Relaxed structures from a DFT study of Ti substituting for Al at the coincidence interface of Al3Sc(111) with N-terminated WC-type TaN(0001)

They can include metastable forms and reference structures, such as a clean host or a free molecule. Learned potentials proposed many of the starting structures, and made any amorphous part.

A periodic cell (Al53N48Sc18Ta36Ti), relaxed in r2SCAN with the first 36 atoms held:
156
Lattice="8.6688 5.0049 0 -8.6688 5.0049 0 -2.8896 1.6683 22.9648" pbc="T T T"
Ta -2.89 1.668 19.296
Ta -7.229 4.173 19.303
Ta -4.33 4.173 19.303
Ta -1.45 4.173 19.303
Ta 1.45 4.173 19.303
Ta -8.669 6.667 19.303
Ta -5.779 6.673 19.296
Ta -2.89 6.667 19.303
Ta 0 6.673 19.296
Ta 2.89 6.667 19.303
Ta -4.339 9.178 19.303
Ta -1.44 9.178 19.303
N -5.779 3.336 20.667
N -2.89 3.285 20.737
N 0 3.336 20.667
N -10.158 5.864 20.737
N -7.18 5.864 20.737
N -4.378 5.864 20.737
N -1.401 5.864 20.737
N 1.401 5.864 20.737
N 4.379 5.864 20.737
N -5.779 8.29 20.737
N -2.89 8.341 20.667
N 0 8.29 20.737
Al -4.363 2.518 21.874
Al -1.417 2.518 21.874
Al -5.779 4.972 21.874
Al 0 4.972 21.874
Al -7.252 7.523 21.874
Al -4.307 7.523 21.874
Al -1.473 7.523 21.874
Al 1.473 7.523 21.874
Al -2.89 9.977 21.874
Sc -8.669 5.004 22.115
Sc -2.89 5.004 22.115
Sc 2.89 5.004 22.115
Sc -5.779 6.672 1.313
Sc 0 6.672 1.314
Sc 5.779 6.671 1.315
Al 0 1.639 1.428
Al -4.313 4.182 1.429
Al -1.471 4.186 1.424
Al 1.467 4.183 1.429
Al 4.312 4.185 1.427
Al -2.888 6.645 1.426
Al 2.891 6.645 1.427
Al -1.421 9.188 1.428
Al 1.422 9.188 1.428
Al -1.451 2.497 3.755
Al 1.453 2.496 3.76
Sc -8.667 5.004 3.765
Al -5.778 5.011 3.76
Sc -2.89 5.004 3.764
Al 0 5.013 3.756
Sc 2.89 5.001 3.765
Al 5.782 5.014 3.761
Al -4.339 7.502 3.759
Al -1.433 7.502 3.759
Al 1.439 7.501 3.759
Al 4.343 7.499 3.758
Al -1.445 0.842 6.115
Al -2.887 3.327 6.116
Al 2.887 3.332 6.126
Al -7.222 5.843 6.126
Al -4.339 5.841 6.116
Al -1.436 5.841 6.116
Al 1.437 5.835 6.115
Al 4.343 5.839 6.114
Al 0.004 8.333 6.114
Sc -0.004 3.34 6.155
Sc -2.883 8.343 6.162
Sc 2.892 8.336 6.164
Al -4.337 4.157 8.513
Al -1.429 4.162 8.519
Al 4.354 4.162 8.51
Sc -5.751 6.658 8.472
Al -2.88 6.683 8.512
Sc 0.003 6.679 8.483
Al 2.887 6.678 8.502
Sc 5.776 6.668 8.482
Al -1.448 9.176 8.5
Al 1.464 9.164 8.511
Al 0.036 1.702 8.56
Al 1.433 4.124 8.562
Sc -2.874 4.997 10.764
Sc 2.902 5.037 10.755
Sc -0.02 9.985 10.756
Al -4.283 2.481 10.92
Al -1.477 2.47 10.897
Al -5.763 5.044 10.897
Al 0.014 5.05 10.896
Al 5.78 5.053 10.917
Al -4.359 7.476 10.896
Al -1.397 7.474 10.921
Al 1.405 7.484 10.916
Ti 1.466 2.493 10.999
N -5.774 3.334 12.011
N -2.884 8.34 12.01
N -2.891 3.3 12.114
N -0.05 3.366 12.072
N -7.198 5.815 12.12
N -4.359 5.854 12.111
N -1.412 5.859 12.113
N 1.418 5.861 12.117
N 4.373 5.862 12.117
N -5.744 8.333 12.121
N 0.001 8.298 12.119
N -1.477 10.858 12.117
Ta -2.888 1.669 13.524
Ta -4.332 4.173 13.498
Ta -1.453 4.176 13.503
Ta 1.448 4.174 13.498
Ta -8.67 6.67 13.497
Ta -5.78 6.674 13.511
Ta -2.89 6.67 13.498
Ta 0.001 6.672 13.525
Ta 2.892 6.671 13.501
Ta -4.33 9.182 13.495
Ta -1.441 9.175 13.502
Ta 1.441 9.17 13.495
N -5.778 3.337 14.951
N -2.892 3.342 14.961
N 0.001 3.336 14.954
N -7.228 5.838 14.959
N -4.33 5.837 14.958
N -1.45 5.838 14.961
N 1.45 5.838 14.96
N 4.331 5.837 14.959
N -5.78 8.346 14.959
N -2.889 8.341 14.951
N 0 8.346 14.96
N -1.441 10.841 14.96
Ta -2.89 1.668 16.408
Ta -7.223 4.171 16.402
Ta -4.335 4.17 16.402
Ta -1.445 4.17 16.403
Ta 1.444 4.17 16.402
Ta -8.669 6.673 16.402
Ta -5.779 6.673 16.405
Ta -2.89 6.674 16.402
Ta 0 6.673 16.408
Ta 2.89 6.674 16.402
Ta -4.335 9.175 16.401
Ta -1.445 9.175 16.402
N -5.779 3.336 17.846
N 0 3.336 17.846
N -7.226 5.837 17.85
N -5.779 8.344 17.85
N -2.89 8.341 17.846
N -2.89 3.34 17.851
N -10.111 5.837 17.851
N -4.332 5.837 17.85
N -1.448 5.838 17.851
N 1.448 5.837 17.851
N 4.332 5.837 17.851
N 0 8.345 17.851

A periodic cell (Al53N48Sc18Ta36Ti), relaxed in r2SCAN with the first 36 atoms held:
156
Lattice="8.6688 5.0049 0 -8.6688 5.0049 0 -2.8896 1.6683 22.9648" pbc="T T T"
Ta -2.89 1.668 19.296
Ta -7.229 4.173 19.303
Ta -4.33 4.173 19.303
Ta -1.45 4.173 19.303
Ta 1.45 4.173 19.303
Ta -8.669 6.667 19.303
Ta -5.779 6.673 19.296
Ta -2.89 6.667 19.303
Ta 0 6.673 19.296
Ta 2.89 6.667 19.303
Ta -4.339 9.178 19.303
Ta -1.44 9.178 19.303
N -5.779 3.336 20.667
N -2.89 3.285 20.737
N 0 3.336 20.667
N -10.158 5.864 20.737
N -7.18 5.864 20.737
N -4.378 5.864 20.737
N -1.401 5.864 20.737
N 1.401 5.864 20.737
N 4.379 5.864 20.737
N -5.779 8.29 20.737
N -2.89 8.341 20.667
N 0 8.29 20.737
Al -4.363 2.518 21.874
Al -1.417 2.518 21.874
Al -5.779 4.972 21.874
Al 0 4.972 21.874
Al -7.252 7.523 21.874
Al -4.307 7.523 21.874
Al -1.473 7.523 21.874
Al 1.473 7.523 21.874
Al -2.89 9.977 21.874
Sc -8.669 5.004 22.115
Sc -2.89 5.004 22.115
Sc 2.89 5.004 22.115
Sc -2.885 1.669 1.317
Sc -5.775 6.67 1.314
Sc 0.002 6.666 1.317
Al 0.007 1.631 1.423
Al -4.309 4.182 1.426
Al -1.466 4.184 1.424
Al 1.48 4.183 1.424
Al 4.318 4.184 1.426
Al -2.885 6.644 1.424
Al 2.895 6.643 1.426
Al -1.417 9.187 1.425
Al 1.424 9.185 1.424
Al 1.472 2.487 3.742
Al -4.316 2.497 3.764
Al -1.451 2.493 3.754
Al -5.767 5.004 3.754
Sc -2.882 5.001 3.761
Al 0.005 5.017 3.755
Sc 2.9 5.004 3.766
Al 5.786 5.005 3.753
Al -4.327 7.498 3.754
Al -1.429 7.494 3.765
Al 1.448 7.503 3.752
Sc 0.007 10.002 3.767
Al -1.443 0.837 6.116
Sc 0.054 3.307 6.087
Al 2.915 3.323 6.122
Al -7.197 5.827 6.123
Al -4.318 5.83 6.119
Al 1.446 5.836 6.115
Al 4.352 5.846 6.112
Al 0.002 8.326 6.111
Al -2.849 3.348 6.174
Al -1.432 5.799 6.173
Sc -2.881 8.349 6.154
Sc 2.89 8.335 6.154
Al 0.005 1.672 8.484
Al 4.354 4.137 8.514
Al -7.181 4.175 8.516
Al -4.255 4.159 8.489
Al 1.446 4.168 8.482
Al -2.838 6.616 8.493
Sc 5.761 6.612 8.495
Sc -5.751 6.661 8.492
Sc 0.047 6.723 8.496
Al 2.907 6.691 8.514
Al -1.449 9.155 8.511
Ti -1.34 4.113 8.552
Sc -2.89 5.006 10.778
Sc 2.893 5.016 10.78
Sc -0.008 10.002 10.78
Al -4.28 2.483 10.915
Al 1.496 2.474 10.922
Al -1.482 2.559 10.895
Al -5.776 5.046 10.923
Al -0.068 5.012 10.895
Al 5.781 5.066 10.928
Al -4.366 7.486 10.922
Al -1.4 7.472 10.915
Al 1.393 7.476 10.928
N 0.02 3.326 12.048
N -2.888 8.347 12.007
N 2.887 8.34 12.007
N -2.902 3.304 12.119
N 1.401 5.847 12.094
N -10.141 5.874 12.095
N -7.194 5.855 12.106
N -4.372 5.862 12.122
N -1.422 5.868 12.119
N 4.362 5.854 12.113
N -5.777 8.309 12.107
N 0.001 8.312 12.115
Ta -2.89 1.669 13.519
Ta -7.227 4.173 13.502
Ta -4.336 4.173 13.503
Ta -1.448 4.173 13.502
Ta 1.447 4.172 13.501
Ta -8.668 6.671 13.501
Ta -5.78 6.675 13.523
Ta -2.892 6.674 13.503
Ta -0.001 6.674 13.519
Ta 2.887 6.67 13.495
Ta -4.337 9.178 13.502
Ta -1.443 9.18 13.496
N -2.892 3.342 14.96
N 0.001 3.337 14.953
N -10.11 5.838 14.959
N -7.23 5.837 14.962
N -4.331 5.837 14.961
N -1.45 5.839 14.96
N 1.448 5.837 14.959
N 4.329 5.838 14.959
N -5.78 8.348 14.962
N -2.89 8.344 14.953
N -0.001 8.348 14.96
N 2.888 8.342 14.952
Ta -2.89 1.668 16.406
Ta -7.225 4.171 16.402
Ta -4.336 4.171 16.403
Ta -1.445 4.171 16.402
Ta 1.444 4.171 16.402
Ta -8.67 6.674 16.402
Ta -5.78 6.674 16.407
Ta -2.89 6.674 16.403
Ta -0.001 6.674 16.406
Ta 2.889 6.674 16.401
Ta -4.335 9.176 16.402
Ta -1.446 9.176 16.401
N -5.78 3.336 17.846
N -0.001 3.337 17.846
N -2.89 8.342 17.846
N -2.89 3.34 17.851
N -10.112 5.837 17.851
N -7.227 5.838 17.852
N -4.332 5.837 17.852
N -1.448 5.838 17.851
N 1.447 5.838 17.851
N 4.331 5.838 17.851
N -5.779 8.345 17.851
N 0 8.345 17.851

A periodic cell (Al53N48Sc18Ta36Ti), relaxed in r2SCAN with the first 36 atoms held:
156
Lattice="8.6688 5.0049 0 -8.6688 5.0049 0 -2.8896 1.6683 22.9648" pbc="T T T"
Ta -2.89 1.668 19.296
Ta -7.229 4.173 19.303
Ta -4.33 4.173 19.303
Ta -1.45 4.173 19.303
Ta 1.45 4.173 19.303
Ta -8.669 6.667 19.303
Ta -5.779 6.673 19.296
Ta -2.89 6.667 19.303
Ta 0 6.673 19.296
Ta 2.89 6.667 19.303
Ta -4.339 9.178 19.303
Ta -1.44 9.178 19.303
N -5.779 3.336 20.667
N -2.89 3.285 20.737
N 0 3.336 20.667
N -10.158 5.864 20.737
N -7.18 5.864 20.737
N -4.378 5.864 20.737
N -1.401 5.864 20.737
N 1.401 5.864 20.737
N 4.379 5.864 20.737
N -5.779 8.29 20.737
N -2.89 8.341 20.667
N 0 8.29 20.737
Al -4.363 2.518 21.874
Al -1.417 2.518 21.874
Al -5.779 4.972 21.874
Al 0 4.972 21.874
Al -7.252 7.523 21.874
Al -4.307 7.523 21.874
Al -1.473 7.523 21.874
Al 1.473 7.523 21.874
Al -2.89 9.977 21.874
Sc -8.669 5.004 22.115
Sc -2.89 5.004 22.115
Sc 2.89 5.004 22.115
Sc -5.778 6.672 1.317
Sc 0.001 6.673 1.317
Sc 5.781 6.671 1.317
Al 0.001 1.64 1.43
Al -7.245 4.183 1.431
Al -4.312 4.182 1.432
Al -1.471 4.187 1.426
Al 1.468 4.184 1.431
Al 4.313 4.185 1.43
Al -2.887 6.646 1.431
Al 2.892 6.644 1.429
Al -1.419 9.188 1.43
Al -1.451 2.497 3.755
Al 1.457 2.494 3.761
Sc -8.661 5.006 3.774
Al -5.776 5.013 3.764
Sc -2.894 5.007 3.777
Al 0 5.015 3.756
Sc 2.891 4.996 3.774
Al 5.782 5.01 3.76
Al -4.341 7.499 3.764
Al -1.432 7.503 3.762
Al 1.443 7.502 3.758
Al 4.344 7.498 3.762
Al -1.442 0.835 6.121
Al -2.889 3.332 6.127
Sc -0.007 3.343 6.135
Al 2.893 3.315 6.141
Al -7.203 5.847 6.14
Al -4.347 5.846 6.148
Al -1.44 5.84 6.127
Al 1.445 5.837 6.122
Al 4.339 5.833 6.125
Al 0.007 8.339 6.125
Sc -2.88 8.341 6.16
Sc 2.896 8.335 6.161
Ti -5.736 6.648 8.406
Al 0.049 1.651 8.473
Al 1.483 4.139 8.475
Al 4.33 4.116 8.521
Al -7.179 4.202 8.52
Al -4.352 4.187 8.519
Al -1.417 4.155 8.518
Al -2.913 6.679 8.515
Sc 0.007 6.682 8.49
Al 2.894 6.69 8.501
Sc 5.777 6.661 8.489
Al -1.455 9.165 8.5
Sc -2.879 5 10.761
Sc 2.913 5.055 10.767
Sc -0.031 9.967 10.768
Al -4.291 2.501 10.918
Al -1.509 2.467 10.916
Sc 1.452 2.5 10.879
Al -5.759 5.029 10.876
Al 5.77 5.045 10.919
Al 0.001 5.079 10.915
Al -4.345 7.481 10.875
Al -1.418 7.473 10.919
Al 1.406 7.496 10.919
N -2.882 8.342 12.02
N 2.893 8.337 12.02
N -2.896 3.303 12.114
N -0.072 3.379 12.067
N -7.192 5.794 12.113
N -4.361 5.856 12.089
N -1.417 5.863 12.114
N 1.418 5.867 12.117
N 4.373 5.867 12.118
N -5.723 8.338 12.114
N -0.004 8.296 12.119
N -1.482 10.855 12.116
Ta -2.889 1.67 13.526
Ta -4.334 4.174 13.497
Ta -1.455 4.177 13.505
Ta 1.448 4.172 13.489
Ta -8.668 6.67 13.489
Ta -5.78 6.674 13.499
Ta -2.892 6.672 13.496
Ta 0 6.673 13.526
Ta 2.891 6.671 13.504
Ta -4.33 9.181 13.498
Ta -1.442 9.177 13.504
Ta 1.443 9.17 13.498
N 0.001 3.336 14.95
N -5.778 3.337 14.954
N -2.893 3.342 14.963
N -10.109 5.837 14.96
N -7.228 5.838 14.954
N -4.332 5.838 14.954
N -1.451 5.84 14.963
N 1.449 5.836 14.96
N 4.33 5.838 14.963
N -5.78 8.346 14.954
N -2.889 8.341 14.954
N -0.001 8.346 14.963
Ta -2.89 1.669 16.408
Ta -7.224 4.171 16.401
Ta -4.336 4.171 16.401
Ta -1.445 4.171 16.403
Ta 1.444 4.17 16.399
Ta -8.668 6.674 16.399
Ta -5.78 6.673 16.401
Ta -2.891 6.674 16.401
Ta -0.001 6.673 16.408
Ta 2.889 6.673 16.403
Ta -4.335 9.175 16.401
Ta -1.445 9.175 16.403
N -5.779 3.337 17.847
N 0.001 3.336 17.846
N -7.226 5.838 17.849
N -5.779 8.344 17.849
N -2.89 8.341 17.846
N -2.89 3.34 17.852
N -10.11 5.838 17.851
N -4.333 5.838 17.85
N -1.448 5.838 17.852
N 1.448 5.836 17.851
N 4.332 5.837 17.852
N 0 8.345 17.852

A periodic cell (Al53N48Sc18Ta36Ti, net moment 1.6 μB), relaxed in r2SCAN with the first 36 atoms held:
156
Lattice="8.6688 5.0049 0 -8.6688 5.0049 0 -2.8896 1.6683 22.9648" pbc="T T T"
Ta -2.89 1.668 19.296
Ta -7.229 4.173 19.303
Ta -4.33 4.173 19.303
Ta -1.45 4.173 19.303
Ta 1.45 4.173 19.303
Ta -8.669 6.667 19.303
Ta -5.779 6.673 19.296
Ta -2.89 6.667 19.303
Ta 0 6.673 19.296
Ta 2.89 6.667 19.303
Ta -4.339 9.178 19.303
Ta -1.44 9.178 19.303
N -5.779 3.336 20.667
N -2.89 3.285 20.737
N 0 3.336 20.667
N -10.158 5.864 20.737
N -7.18 5.864 20.737
N -4.378 5.864 20.737
N -1.401 5.864 20.737
N 1.401 5.864 20.737
N 4.379 5.864 20.737
N -5.779 8.29 20.737
N -2.89 8.341 20.667
N 0 8.29 20.737
Al -4.363 2.518 21.874
Al -1.417 2.518 21.874
Al -5.779 4.972 21.874
Al 0 4.972 21.874
Al -7.252 7.523 21.874
Al -4.307 7.523 21.874
Al -1.473 7.523 21.874
Al 1.473 7.523 21.874
Al -2.89 9.977 21.874
Sc -8.669 5.004 22.115
Sc -2.89 5.004 22.115
Sc 2.89 5.004 22.115
Sc -2.889 1.671 1.317
Sc -5.778 6.671 1.313
Sc -0.002 6.668 1.316
Al 0.004 1.633 1.423
Al -4.313 4.184 1.426
Al -1.469 4.185 1.423
Al 1.475 4.185 1.424
Al 4.314 4.186 1.425
Al -2.89 6.646 1.423
Al 2.89 6.645 1.425
Al -1.421 9.19 1.426
Al 1.42 9.187 1.423
Al 1.465 2.49 3.742
Al -4.322 2.501 3.763
Al -1.456 2.497 3.753
Al -5.775 5.007 3.753
Sc -2.89 5.005 3.757
Al -0.002 5.018 3.754
Sc 2.894 5.007 3.767
Al 5.78 5.01 3.753
Al -4.334 7.503 3.753
Al -1.436 7.498 3.764
Al 1.44 7.504 3.752
Sc 0 10.005 3.767
Al -1.448 0.843 6.117
Sc 0.044 3.313 6.095
Al 2.908 3.329 6.121
Al -7.207 5.83 6.122
Al -4.33 5.837 6.116
Al 1.437 5.838 6.116
Al 4.346 5.852 6.113
Al -0.005 8.328 6.112
Al -2.864 3.352 6.159
Al -1.444 5.81 6.159
Sc 2.879 8.338 6.153
Sc -2.889 8.356 6.153
Al 0.013 1.675 8.494
Ti -1.367 4.129 8.531
Al 4.351 4.145 8.514
Al -7.189 4.173 8.515
Al -4.28 4.168 8.489
Al 1.448 4.161 8.492
Al -2.858 6.633 8.492
Sc 5.76 6.634 8.497
Sc -5.757 6.664 8.494
Sc 0.029 6.712 8.497
Al 2.898 6.691 8.514
Al -1.453 9.163 8.511
Sc -2.885 5.002 10.771
Sc 2.895 5.014 10.781
Sc -0.005 10.001 10.781
Al -4.281 2.481 10.918
Al -1.481 2.544 10.901
Al 1.5 2.471 10.924
Al -5.773 5.047 10.923
Al -0.054 5.018 10.901
Al 5.782 5.065 10.926
Al -4.367 7.482 10.922
Al -1.399 7.474 10.918
Al 1.394 7.476 10.925
N 0.021 3.326 12.041
N -2.888 8.345 12.008
N 2.888 8.34 12.007
N -2.901 3.304 12.117
N 1.405 5.848 12.096
N -10.14 5.871 12.097
N -7.192 5.854 12.108
N -4.368 5.86 12.122
N -1.421 5.867 12.117
N 4.363 5.853 12.113
N -5.776 8.308 12.109
N 0.003 8.311 12.115
Ta -2.889 1.669 13.52
Ta -7.226 4.172 13.503
Ta -4.334 4.172 13.503
Ta -1.447 4.172 13.501
Ta 1.448 4.171 13.501
Ta -8.667 6.671 13.501
Ta -5.779 6.674 13.524
Ta -2.89 6.672 13.503
Ta 0 6.674 13.52
Ta 2.888 6.67 13.496
Ta -4.336 9.177 13.503
Ta -1.442 9.179 13.497
N -5.78 3.336 14.953
N -2.891 3.341 14.959
N 0.001 3.336 14.952
N -10.109 5.837 14.959
N -7.229 5.836 14.962
N -4.33 5.837 14.961
N -1.449 5.838 14.959
N 1.449 5.836 14.959
N 4.329 5.837 14.959
N -5.779 8.348 14.962
N -2.89 8.343 14.953
N 0 8.347 14.96
Ta -2.89 1.668 16.406
Ta -7.224 4.17 16.403
Ta -4.335 4.17 16.403
Ta -1.445 4.171 16.402
Ta 1.445 4.171 16.402
Ta -8.669 6.673 16.402
Ta -5.78 6.673 16.408
Ta -2.89 6.674 16.403
Ta 0 6.673 16.406
Ta 2.889 6.673 16.401
Ta -4.334 9.176 16.403
Ta -1.445 9.176 16.401
N -5.779 3.336 17.846
N 0 3.336 17.846
N -2.889 8.341 17.846
N -2.89 3.339 17.851
N -10.111 5.837 17.851
N -7.227 5.837 17.851
N -4.332 5.837 17.852
N -1.448 5.837 17.851
N 1.448 5.837 17.851
N 4.332 5.838 17.851
N -5.779 8.345 17.851
N 0 8.345 17.851

A slab (Al53N48Sc18Ta36Ti), relaxed in r2SCAN with the first 36 atoms held:
156
Lattice="8.6688 5.0049 0 -8.6688 5.0049 0 0 0 34.59" pbc="T T F"
Ta 0 1.662 13.432
Ta -7.229 4.173 13.432
Ta -4.33 4.173 13.432
Ta -1.45 4.173 13.432
Ta 1.45 4.173 13.432
Ta 4.33 4.173 13.432
Ta 7.229 4.173 13.432
Ta -5.779 6.672 13.426
Ta -2.89 6.667 13.432
Ta 0 6.672 13.426
Ta 2.89 6.667 13.432
Ta 5.779 6.672 13.426
N -5.779 3.336 14.796
N 0 3.336 14.796
N 5.779 3.336 14.796
N -1.489 0.859 14.867
N 1.489 0.859 14.867
N -2.89 3.285 14.867
N 2.89 3.285 14.867
N -4.378 5.864 14.867
N -1.401 5.864 14.867
N 1.401 5.864 14.867
N 4.379 5.864 14.867
N 0 8.29 14.867
Al -4.363 2.518 16.003
Al -1.417 2.518 16.003
Al 1.417 2.518 16.003
Al 4.362 2.518 16.003
Al -5.779 4.972 16.003
Al 0 4.972 16.003
Al 5.779 4.972 16.003
Al -1.473 7.523 16.003
Al 1.473 7.523 16.003
Sc 0 -0.001 16.244
Sc -2.89 5.004 16.244
Sc 2.89 5.004 16.244
Ti 1.445 2.503 5.382
N 1.446 0.921 6.347
N 0.074 3.293 6.346
N 2.814 3.294 6.346
N -1.43 0.846 6.502
N -2.849 3.325 6.478
N 5.735 3.326 6.479
N -5.788 3.382 6.478
N -1.413 5.81 6.479
N 1.444 5.821 6.502
N 4.3 5.812 6.478
N -4.352 5.85 6.501
N 0.008 8.387 6.479
Ta -4.312 4.158 7.532
Ta 7.202 4.157 7.535
Ta -2.868 6.66 7.533
Ta 0 6.697 7.536
Ta 2.888 6.699 7.534
Ta 5.758 6.659 7.534
Ta -0.042 1.642 7.646
Ta -7.224 4.206 7.583
Ta -1.411 4.151 7.583
Ta 1.444 4.22 7.647
Ta 4.301 4.153 7.583
Ta -5.737 6.649 7.646
N 1.445 0.834 9.119
N -2.888 3.34 9.125
N 0.002 3.334 9.119
N 2.889 3.335 9.119
N 5.78 3.339 9.126
N -4.33 5.836 9.144
N -1.448 5.835 9.126
N 1.445 5.842 9.145
N 4.338 5.835 9.125
N 7.221 5.836 9.145
N 0.004 8.338 9.126
N 2.887 8.338 9.125
Ta -2.891 1.669 10.53
Ta -0.002 1.667 10.542
Ta -4.335 4.169 10.53
Ta -1.447 4.171 10.53
Ta 1.445 4.172 10.542
Ta 4.337 4.171 10.53
Ta -5.778 6.672 10.542
Ta -2.888 6.673 10.53
Ta -0.001 6.673 10.531
Ta 2.891 6.673 10.53
Ta -1.445 9.174 10.53
Ta 1.445 9.172 10.53
N -5.779 3.336 11.987
N -2.889 3.338 11.993
N -0.001 3.336 11.991
N 2.891 3.339 11.996
N 5.779 3.336 11.987
N -7.226 5.836 11.996
N -4.33 5.836 11.994
N -1.447 5.836 11.993
N 1.448 5.839 11.995
N 4.332 5.836 11.992
N 7.225 5.836 11.995
N 0.001 8.344 11.993
Sc 0 3.334 18.419
Sc -2.889 8.339 18.414
Sc 2.89 8.339 18.414
Al -1.469 0.848 18.529
Al 1.471 0.849 18.526
Al -2.891 3.306 18.526
Al 2.889 3.302 18.524
Al -4.356 5.851 18.534
Al -1.422 5.853 18.528
Al 1.421 5.852 18.529
Al 4.36 5.855 18.526
Al -0.001 8.306 18.522
Sc -2.89 1.67 20.866
Al -0.004 1.68 20.867
Sc 2.884 1.671 20.87
Al -4.342 4.167 20.865
Al -1.442 4.168 20.867
Al 1.433 4.168 20.867
Al 4.335 4.171 20.856
Al 7.217 4.168 20.858
Al -2.889 6.683 20.865
Sc -0.002 6.672 20.867
Al 2.888 6.682 20.861
Al 1.445 9.174 20.856
Al -4.328 2.504 23.238
Al -1.438 2.513 23.241
Al 1.436 2.509 23.25
Al 4.338 2.515 23.219
Al -5.786 4.997 23.22
Sc -2.898 5.013 23.242
Al -0.003 4.996 23.244
Sc 2.888 5.013 23.235
Al 5.778 5.005 23.226
Sc 8.664 5.005 23.234
Al -1.442 7.504 23.238
Al 1.444 7.51 23.224
Sc 5.78 3.352 25.547
Sc 2.878 8.337 25.544
Al -1.435 0.842 25.629
Sc -0.012 3.347 25.646
Al -2.906 3.376 25.639
Al 2.903 3.37 25.615
Al -7.242 5.815 25.615
Al -4.34 5.843 25.606
Al -1.485 5.836 25.646
Al 1.444 5.83 25.629
Al 4.304 5.826 25.654
Al -0.002 8.381 25.654
Sc -2.844 1.707 27.944
Sc -0.006 6.624 27.945
Sc -5.762 6.67 27.908
Al 0.062 1.493 27.979
Al -4.371 4.193 28.031
Al 1.632 4.213 27.981
Al -2.923 6.703 28.036
Al 4.368 4.192 28.085
Al 2.927 6.674 28.11
Al 1.446 9.143 28.089
Al -1.422 9.151 28.109

A slab (Al53N48Sc18Ta36Ti), relaxed in r2SCAN with the first 36 atoms held:
156
Lattice="8.6688 5.0049 0 -8.6688 5.0049 0 0 0 34.59" pbc="T T F"
Ta 0 1.662 13.432
Ta -7.229 4.173 13.432
Ta -4.33 4.173 13.432
Ta -1.45 4.173 13.432
Ta 1.45 4.173 13.432
Ta 4.33 4.173 13.432
Ta 7.229 4.173 13.432
Ta -5.779 6.672 13.426
Ta -2.89 6.667 13.432
Ta 0 6.672 13.426
Ta 2.89 6.667 13.432
Ta 5.779 6.672 13.426
N -5.779 3.336 14.796
N 0 3.336 14.796
N 5.779 3.336 14.796
N -1.489 0.859 14.867
N 1.489 0.859 14.867
N -2.89 3.285 14.867
N 2.89 3.285 14.867
N -4.378 5.864 14.867
N -1.401 5.864 14.867
N 1.401 5.864 14.867
N 4.379 5.864 14.867
N 0 8.29 14.867
Al -4.363 2.518 16.003
Al -1.417 2.518 16.003
Al 1.417 2.518 16.003
Al 4.362 2.518 16.003
Al -5.779 4.972 16.003
Al 0 4.972 16.003
Al 5.779 4.972 16.003
Al -1.473 7.523 16.003
Al 1.473 7.523 16.003
Sc 0 -0.001 16.244
Sc -2.89 5.004 16.244
Sc 2.89 5.004 16.244
N -1.448 0.842 6.499
N 1.441 0.842 6.499
N -5.783 3.344 6.499
N -2.893 3.344 6.499
N -0.003 3.344 6.499
N 2.886 3.344 6.499
N 5.776 3.344 6.499
N -4.338 5.847 6.499
N -1.448 5.847 6.499
N 1.441 5.847 6.499
N 4.331 5.847 6.499
N -0.003 8.349 6.499
Ta 0.001 1.667 7.557
Ta -4.333 4.169 7.557
Ta -1.444 4.169 7.557
Ta 1.446 4.169 7.557
Ta 4.335 4.169 7.557
Ta -5.778 6.672 7.559
Ta -2.889 6.672 7.557
Ta 0.001 6.672 7.559
Ta 2.891 6.672 7.557
Ta 5.78 6.672 7.559
Ta -1.444 9.174 7.557
Ta 1.446 9.174 7.557
N -2.889 3.334 9.135
N 0.001 3.334 9.134
N 2.891 3.334 9.135
N -7.223 5.837 9.134
N -4.333 5.837 9.135
N -1.444 5.837 9.134
N 1.446 5.837 9.135
N 4.335 5.837 9.135
N 7.225 5.837 9.135
N -2.889 8.339 9.134
N 0.001 8.339 9.134
N 2.891 8.339 9.134
Ta -2.89 1.667 10.534
Ta 0 1.668 10.534
Ta 2.89 1.667 10.534
Ta -7.224 4.17 10.534
Ta -4.334 4.17 10.534
Ta -1.445 4.17 10.534
Ta 1.445 4.17 10.534
Ta 4.335 4.17 10.534
Ta 7.224 4.17 10.534
Ta -2.889 6.673 10.534
Ta 0 6.672 10.535
Ta 2.89 6.673 10.534
N -1.442 0.832 11.995
N -5.779 3.336 11.99
N -2.889 3.338 11.995
N 0 3.336 11.99
N 2.89 3.338 11.995
N -7.226 5.837 11.995
N -4.332 5.837 11.995
N -1.447 5.837 11.995
N 1.448 5.837 11.995
N 4.332 5.837 11.995
N -2.889 8.341 11.99
N 0 8.343 11.996
Sc -5.779 3.338 18.418
Sc -0.001 3.337 18.416
Sc -2.892 8.338 18.418
Al -1.47 0.848 18.528
Al 1.468 0.852 18.526
Al -2.891 3.3 18.524
Al 2.885 3.304 18.525
Al -4.362 5.855 18.528
Al -1.418 5.856 18.528
Al 1.421 5.854 18.529
Al 4.359 5.854 18.526
Al -0.001 8.309 18.525
Al -0.002 1.678 20.865
Sc 2.881 1.673 20.869
Al -7.217 4.174 20.865
Al -4.351 4.17 20.866
Al -1.438 4.166 20.855
Al 1.437 4.168 20.864
Al 4.335 4.162 20.864
Al 7.218 4.17 20.855
Al -2.898 6.687 20.866
Sc 0 6.679 20.868
Al 2.887 6.679 20.857
Sc 5.774 6.669 20.869
Al -4.342 2.51 23.226
Al -1.439 2.503 23.238
Al 1.439 2.505 23.243
Sc -2.87 4.995 23.209
Al 0.005 5.001 23.241
Sc 2.886 5.013 23.235
Al 5.772 4.994 23.222
Sc 8.661 5.008 23.235
Al -1.454 7.51 23.227
Al 1.454 7.521 23.219
Al -5.761 5.029 23.29
Al -4.346 7.481 23.287
Al -1.409 0.834 25.628
Sc -0.011 3.344 25.589
Al -2.919 3.388 25.616
Sc 5.802 3.38 25.568
Al -1.502 5.843 25.616
Al 1.465 5.807 25.629
Al 4.3 5.823 25.632
Sc 2.862 8.303 25.569
Al -0.003 8.379 25.627
Al 2.903 3.325 25.654
Al -7.206 5.838 25.657
Ti -4.331 5.84 25.703
Sc 0.015 6.689 27.913
Sc 5.777 6.657 27.915
Sc 2.845 1.697 28.047
Al -4.306 4.157 28.013
Al -2.859 6.657 28.011
Al -0.034 1.622 28.077
Al -7.256 4.199 28.098
Al -1.506 4.208 28.06
Al 1.474 4.228 28.074
Al 4.297 4.188 28.089
Al 2.899 6.659 28.08
Al -1.427 9.178 28.081
